First-principles data

When Ga4Fe4MnCd3S16 [P-42m] is calculated with r²SCAN (remark: the magnetic order is undecided), the largest atomic moment is 4.05 μB, the magnetisation is 0.09 T and the lead of parallel spins over the best other order is -460 meV per magnetic atom. When AlNaTe2 [P3_121] is calculated with r²SCAN, the density is 3.83 g/cm³, the energy above competing phases is 56 meV/atom and the cohesive energy is 3.08 eV/atom. When Ta2O2N [P1] is calculated with r²SCAN, the calculated band gap is 0.0 eV. We ran r²SCAN on Zr3O [P6_322] and found that its bulk modulus is 141 GPa. We ran r²SCAN on RhCu2O2F [R-3m] and found that its net magnetic moment is 0.0 μB/atom. We ran r²SCAN on Ga4Mg4AgK2NOF24 (101) [Pm] (remark: perhaps lowered by a distortion) and found that its surface energy is 0.7 J/m2. We ran r²SCAN on La2Ge2VN5 [C2] and found that its formation energy is -0.9 eV/atom. We ran r²SCAN+U+rVV10 on CoTeO3 [R-3] and found that its formation energy is -1.2 eV/atom. We ran r²SCAN+U on FeNi6O7 [P6_3/mmc] and found that its density is 6.66 g/cm³ and its energy above competing phases is 41 meV/atom. We ran r²SCAN on Mn3TiSc2Si3 (010) [Amm2] and found that its surface energy is 1.9 J/m2. We ran HSE06 on CrSeI [P3m1] and found that its calculated least direct gap is 1.88 eV. We ran r²SCAN on RhMn3H [Ama2] and found that its largest atomic moment is 3.35 μB, its magnetisation is 0.00 T, its size of the spin polarisation at Fermi level is 0.00 % and its lead of parallel spins over the best other order is -268 meV per magnetic atom. We ran r²SCAN on NiMoN2 [Amm2] (remark: the magnetic order is undecided) and found that its largest atomic moment is 0.05 μB, its magnetisation is 0.02 T, its size of the spin polarisation at Fermi level is 12 % and its lead of parallel spins over the best other order is 0.0 meV per magnetic atom. We ran r²SCAN on the (010) surface of Sr4Y4Mn2Fe3Zr3O24 [Cc] and found that its surface energy is 1.1 J/m2. We ran r²SCAN+rVV10 on HfAg2GeO5 [Pnma] and found that its density is 8.40 g/cm³, its energy above competing phases is 33 meV/atom and its cohesive energy is 5.44 eV/atom. We ran r²SCAN on α-Ca2SiO4 [P-3m1] and found that its net magnetic moment is 0.0 μB/atom. When Lu3Fe2Si2As [Cmcm] is calculated with r²SCAN, the shear modulus is 63.7 GPa and the Young's modulus is 156 GPa. When CuSiO3 [Pmma] is calculated with harmonic phonons (r²SCAN+U+rVV10, with PBEsol+U's Born charges), the lowest optical phonon at Γ (negative if imaginary) by r2SCAN+U is 46 cm⁻¹, the highest phonon at Γ without the LO shift by r2SCAN+U is 1096 cm⁻¹, the lowest phonon among the waves that double the cell (negative if imaginary) by r2SCAN+U is 35 cm⁻¹ and the top of the phonon spectrum by r2SCAN+U is 1096 cm⁻¹. When WBa2S5 [Pnma] is calculated with r²SCAN+rVV10, the density is 4.81 g/cm³, the energy above competing phases is 37 meV/atom and the cohesive energy is 5.08 eV/atom. When TiMnTe2 [P-3m1] is calculated with r²SCAN, the density is 6.15 g/cm³, the energy above competing phases is 52 meV/atom, the cohesive energy is 3.77 eV/atom and the states at Fermi level is 0.03 per eV per atom. When Ga5Ge2Bi [R-3m] is calculated with r²SCAN, the density is 5.73 g/cm³ and the energy above competing phases is 48 meV/atom. We ran r²SCAN+U+rVV10 on MnGeTeO6 [P312] and found that its formation energy is -1.5 eV/atom. When HgFr4Sb2 [R-3m] is calculated with r²SCAN+rVV10, the volume is 55 Å³/atom. When K2Ge2Te3 [P2_13] is calculated with r²SCAN+rVV10, the net magnetic moment is 0.0 μB/atom.